Calculated properties

Task: estimate the SG4 result for Lu$_{5}$C (#166).
Answer: cell volume per atom 24 Å³ per atom